Calculated properties

| Crystal | Space group | Functional | E_form [eV per atom] |
|---|---|---|---|
| NaCuO2 | Pnnm | r²SCAN | -1.13 |